Computed values

| Crystal | Symmetry | Functional | Result |
|---|---|---|---|
| NiIr2 | Cmcm | r2SCAN | resistivity times mean free path along worst axis 11.0 ×10⁻¹⁶ Ω m² |
| K2SrNpSe4 | P2/m, monoclinic | r2SCAN+rVV10 | mean Bader basin volume (K) 21.9 Å³; mean Bader basin volume (Sr) 19.2 Å³; mean Bader basin volume (Np) 20.9 Å³; mean Bader basin volume (Se) 40.5 Å³ |
| Y4SnBi3 | Pm-3m, cubic | r2SCAN+rVV10 | mean Bader charge (Y) 1.67 e; mean Bader charge (Sn) -1.70 e; mean Bader charge (Bi) -1.66 e |
| Ba2SrRhO6 | C2/m, monoclinic | r2SCAN | magnetic moment 0.00 μB per atom |
| Na3Tl3PuBr8 | R-3m, rhombohedral | r2SCAN+rVV10 | sizes of spin moments (with spin-orbit coupling, Pu) 5.18 μB |
| Sc2NiPt3Ga2 | P3m1, trigonal | r2SCAN | mean Bader basin volume (Sc) 10.4 Å³; mean Bader basin volume (Ni) 14.5 Å³; mean Bader basin volume (Pt) 22.8 Å³; mean Bader basin volume (Ga) 13.8 Å³ |
| C13H13ClN2O2 | P21 | r2SCAN+rVV10 | energy above hull 191 meV/atom; cohesive energy 4.97 eV/atom; density 1.50 g/cm³ |
| ZrCo4Si2 | P42/mnm, tetragonal | r2SCAN | mean Bader charge (Zr) 1.65 e; mean Bader charge (Co) -0.24 e; mean Bader charge (Si) -0.35 e |
| YPdAsO | P4/nmm, tetragonal | r2SCAN | volume 16.8 Å³ per atom |
| Cu2P | Fm-3m, cubic | r2SCAN | volume 13.5 Å³ per atom |
| Ag5Cu3F12 | P-62m, hexagonal | r2SCAN+U | mean Bader basin volume (Ag) 16.8 Å³; mean Bader basin volume (Cu) 8.9 Å³; mean Bader basin volume (F) 12.2 Å³ |
| BaAg2NiF6 | P21/c | HSE06 | sizes of the largest moments within atomic spheres (Ni) 1.75 μB |
| AgW2O2F9 | P2/c | r2SCAN+rVV10 shifted to the HSE06 gap | onset of direct absorption at 1 per μm 4.87 eV; calculated onset above band gap 0.06 eV; onset of direct absorption at 10 per μm 4.93 eV; direct absorption at 589 nm 0.00 per μm; efficiency of an ideal solar cell 0.5 μm thick by direct absorption 0.0 % |
| TlInF2 | P4mm, tetragonal | r2SCAN+rVV10 shifted to the HSE06 gap | refractive index at long wavelengths 2.54; electronic permittivity 6.48; refractive index at 589 nm 2.92; birefringence at long wavelengths 0.426; birefringence at 589 nm 0.680; onset of direct absorption at 1 per μm 1.57 eV |
| BaZnSi | Pmmm, orthorhombic | r2SCAN | unscreened plasma energy of free electrons 2.18 eV; least unscreened plasma energy over polarisations 1.75 eV; lowest plasmon 10.71 eV; sunlight absorbed by an opaque piece 58 %; daylight through a 10 nm film 43 %; width of hyperbolic range 0.00 eV |
| Rb2PdPu3O12 | C2/m, monoclinic | r2SCAN | formation energy -2.18 eV per atom |